Simulation summary

## TaMoS2Se2 in P2/m, sheet, 1 layer
HSE06+D3(BJ) results
remark: doubtful
vacuum work function: 6.04 eV

## HfTe5 in Cmcm, Bi substituting for Hf, 1 in 6
MACE-MPA-0 (machine-learned potential) results
remark: doubtful: it includes the strain energy of another functional's geometry
substitutional energy: 2.93 eV